Simulation summary

At the DFT (LDA) level, orthorhombic InSb3Se2Te4 (Imm2, no. 44) (remark: doubtful: it includes the strain energy of another functional's geometry) shows an energy of formation of -0.08 eV per atom.
According to DFT-r2SCAN, MgGeP2 (I-42d) has a computed smallest direct gap of 1.736 eV. Experimentally, MgGeP2 (sphalerite, F-43m) has a band gap of 2.0 eV.
According to evGW0@r²SCAN, monoclinic CdGa4Se7 (C2/c, no. 15) has a computed smallest direct gap of 1.146 eV.
According to DFT-r2SCAN, tetragonal Cd8Ge (I4/mmm, no. 139) has an energy of formation of 0.08 eV per atom.
At the LAK level, cubic NaBaCdBi (F-43m, no. 216) (remark: doubtful) shows a mean electron mass of 0.84 electron masses.
At the MACE-MPA-0 (machine-learned potential) level, orthorhombic CuInSnTe4 (Imma, no. 74) shows a volume of 31.0 Å³ per atom.
According to PET-MAD-S 1.6+D3(BJ) (machine-learned potential), rhombohedral Ga2TeS (R3m, no. 160) (under uniaxial strain of -1% in the [1-100] direction) has a volume of 25.5 Å³ per atom.
According to DFT-PBEsol, K3Rb3H4Br2 (C2) has an elastic Debye temperature of 182.2 K.
According to vdW-DF-cx, TaS2 (Fmm2) (on the lattice of CrS2) has a density of states within about 0.2 eV of the Fermi level of 0.847 states/eV per atom and a mean Fermi velocity of 2.551 10⁵ m/s.
At the DFT-r2SCAN level, Rh2O3(II)-type Fe2O3 (Pbcn, no. 60) (ε = +1% along [100], all other strain components zero) shows a mean distance to the nearest neighbour of 1.979 Å, a shortest distance from Fe to its first shell of neighbours of 1.978 Å and a longest distance from Fe to its first shell of neighbours of 2.186 Å.
At the GLLB-SC level, tetragonal CO2 (P4_2/mnm, no. 136) shows a mean electron mass of 0.78 electron masses.
At the DFT-HSE06 level, 21H-SiC (P3m1) (-1% biaxial strain in the (0001) plane) shows a computed band gap of 2.44 eV. When unstrained SiC (4H) is measured, the band gap is 3.2 eV (approximate value).
At the DFT-PBEsol level, tetragonal Lu2WMo (P4mm, no. 99) shows an energy of formation of 0.14 eV per atom.
At the r²SCAN+D3(BJ) level, orthorhombic HfTe5 (Cmcm, no. 63) shows a longest distance from Hf to its first shell of neighbours of 2.974 Å.
According to PET-OMat-S (machine-learned potential), cubic Mg2Sc6O (Fm-3m, no. 225) ((110) biaxial strain, ε = -3%) has a volume of 20.2 Å³ per atom.
At the DFT-r2SCAN level, tetragonal RuRhNi2Cu8 (I4/mmm, no. 139) shows an elastic Debye temperature of 366.5 K.
At the PET-OMAD-S (machine-learned potential) level, La4AgAuGa4 (Cm) (remark: without LO-TO splitting) shows a top optical phonon of 188 cm⁻¹.
At the DFT-PBEsol level, orthorhombic MgCd3O4 (Cmmm, no. 65) (Immm atomic arrangement) shows a computed band gap of 0.00 eV.
According to r²SCAN0, trigonal Mg2Hg3ZnS6 (P3m1, no. 156) (at 2 GPa) has a computed smallest direct gap of 2.433 eV.
According to DFT-PBEsol, rhombohedral Mg2Zn3SSe4 (R3m, no. 160) has a volume of 23.1 Å³ per atom.
At the PET-OMat-S (machine-learned potential) level, orthorhombic Fe2PtNiSi4 (Amm2, no. 38) shows a bulk modulus of 178 GPa.
According to AM05, tetragonal AlGaTe2 (P4/nmm, no. 129) ((001) biaxial strain, ε = -0.5%) (remark: doubtful: the k-mesh, or the interpolation on it, may be too coarse) has a density of states within about 0.2 eV of the Fermi level of 0.424 states/eV per atom.
At the DFT-r2SCAN level, rhombohedral LuNi2TaO6 (R3, no. 146) shows a volume of 11.2 Å³ per atom.
At the DFT-PBEsol level, monoclinic Sn4Si9C (Cm, no. 8) (under uniaxial strain of -1.6% in the [001] direction) shows a volume of 21.2 Å³ per atom.
According to SevenNet-l3i5 (machine-learned potential), tetragonal Ti3Cu5 (P4/mmm, no. 123) has a volume of 13.8 Å³ per atom.
At the DFT-PBEsol level, monoclinic Cd5BeS3Te3 (Cm, no. 8) ((001) biaxial strain, ε = -2.4%) shows a mean electron mass of 0.12 electron masses.
At the DFT-HSE06 level, TaNbW6 (Cmmm) shows an energy of formation of -0.07 eV per atom.
At the DFT-PBEsol level, tetragonal CsRbIrCl4Br2 (I-4m2, no. 119) shows an energy of formation of -1.24 eV per atom.
According to DFT-HSE06, monoclinic Cs5AuCl4 (C2/m, no. 12) has a density of 3.701 g/cm³, a mean distance to the nearest neighbour of 3.515 Å, a lattice constant a of 16.71 Å, a lattice constant b of 5.019 Å, a lattice constant c of 12.35 Å and a β of the conventional cell of 119.6 °.
According to OFR2, tetragonal Ba2PtO2F2 (I4/mmm, no. 139) has a density of states within about 0.2 eV of the Fermi level of 0.447 states/eV per atom.
At the DSH level, orthorhombic Cs3RbOBr2 (Immm, no. 71) shows a computed band gap of 3.71 eV.
At the OFR2 level, Co4Ni3Pd (P-6m2) shows an energy of formation of 0.05 eV per atom.